| formula | space group | method | volume [Å³ per atom] |
|---|---|---|---|
| Bi4 Ce3 Pd3 | I-43d | PBE | 26 |